Computed values

Formula	Case	Theory	Remark	Result
melt-quenched amorphous Ti-Ba-O (cation ratio Ti:Ba = 82:18)	-	r²SCAN+rVV10	a learned potential made the glass	mean Born charge (Ba) 2.93 e; mean Born charge (O) -2.51 e; mean Born charge (Ti) 4.92 e
melt-quenched amorphous indium gallium tin tungsten oxide (In₀.₅₅Ga₀.₂₁Sn₀.₁₄W₀.₁O₁.₇₂)	-	r²SCAN+rVV10	a learned potential made the glass	density 6.64 g/cm³
melt-quenched amorphous Na₆.₁O₆₂.₅K₆.₇Ba₃.₈P₂₀.₉	-	r²SCAN+rVV10	a learned potential made the glass	harmonic heat capacity (100 K) 0.319 J/(g K); harmonic heat capacity (150 K) 0.434 J/(g K); harmonic heat capacity (200 K) 0.523 J/(g K); harmonic heat capacity (250 K) 0.593 J/(g K); harmonic heat capacity (300 K) 0.650 J/(g K); harmonic heat capacity (400 K) 0.736 J/(g K)
amorphous Zr67Nb18P15	-	r2SCAN	a learned potential made the glass	density 6.625 g/cm³; mean coordination 12.17; mean bond length 3.099 Å; formation energy -0.359 eV/atom
melt-quenched amorphous Te-Ge-Si-Sb (17 at.% Ge, 14 at.% Si and 5 at.% Sb, balance Te)	-	r²SCAN with HSE06's shift	a learned potential made the glass; this method failed a lab check: Tauc gap, between like materials	calculated Tauc gap 0.797 eV
melt-quenched amorphous Al₂HfO₅	substitutional arsenic impurity at the aluminum site (As_{Al}), mean over sites, Fermi level at the valence band's top, against black As and fcc Al	r2SCAN	the same calculation in HSE06 failed its lab check; a learned potential made the glass	formation energy (charge +2) 2.86 eV; formation energy (charge +1) 4.65 eV; formation energy (charge 0) 5.51 eV; formation energy (charge -1) 8.91 eV
melt-quenched amorphous SiC₀.₇₅₄ (2.589 g/cc)	-	r²SCAN+rVV10	a learned potential made the glass; this method failed its lab check; its conductivities tend to be low	Allen-Feldman thermal conductivity at 300 K 1.08 W/(m K); thermal diffusivity at 300 K 0.552 mm²/s
melt-quenched amorphous zinc tin aluminum gallium oxide (Zn₀.₄₉Sn₀.₂₉Al₀.₁₂Ga₀.₁O₁.₄)	-	r²SCAN+rVV10	a learned potential made the glass	density 5.66 g/cm³